| crystal | symmetry | case | functional | average nearest-neighbor distance [Å] | slab thickness d between the centres of the outermost atoms [Å] | shortest interatomic distance [Å] |
|---|---|---|---|---|---|---|
| galena (PbS) | Fm-3m | (001) surface, 11.8 Å film | r2SCAN | 2.705 | 8.974 | 2.701 |
| CdZnS2 | P63mc | (10-10) surface, 10.4 Å film | PBE | 2.364 | 9.448 | 2.284 |
| LaNiBP(100) slab | P4/nmm | thickness t = 12.1 Å | PBEsol | 2.157 | 10.70 | 1.882 |
| Li2Sn5(100) slab | P4/mbm | thickness t = 5.1 Å | PBEsol | 2.907 | 2.661 | 2.854 |